First-principles data

[HSE06@PBE] B1 LiF, +1.6% strain applied along the [001] axis: calculated bandgap = 11.37 eV [measured: unstrained LiF (Fm-3m): band gap 13.7 eV (single crystal, optical absorption)]
[DFT-LDA] cubic SrF2 (Fm-3m): calculated bandgap = 6.94 eV
[HSE06@PBE] cubic ZrO₂: calculated bandgap = 5.37 eV [measured: band gap 5.8 eV (cubic fluorite, indirect)]
[GGA-PBE] YSc2In2N5 (R3m), +1.6% biaxial strain in the (0001) plane: calculated bandgap = 0.81 eV
[GW (G0W0@PBE)] HfTiO₄ (I-4m2), (001) plane strained biaxially by -2.4%: calculated bandgap = 4.28 eV [measured: HfTiO4 (orthorhombic, Pbcn): optical gap 3.42 eV (film, as deposited, indirect allowed transition, XPS Hf:Ti 0.48:0.52, optical absorption)]
[GGA-PBEsol] GeSi₂O₆ (C222), +1% strain applied along the [010] axis: calculated bandgap = 4.57 eV
[GGA-PBE] TaNbO5 (P2/m), +0.75% biaxial strain in the (001) plane: calculated bandgap = 2.53 eV
[GGA-PBE] CsLiTeO₄ (I-4): calculated bandgap = 2.85 eV
[GGA-PBEsol] TiBiFe₂O₆ (R3), (0001) plane strained biaxially by -1%: calculated bandgap = 0.00 eV
[GLLB-SC] BaSrZrTiO₆ (F-43m), (001) plane strained biaxially by -1%: calculated bandgap = 4.77 eV
[DFT-LDA] Nb₂RuFe (P4/mmm): calculated bandgap = 0.00 eV
[r2SCAN0+D4] NaNdS₂ (R-3m), (0001) plane strained biaxially by -0.5%: calculated bandgap = 4.06 eV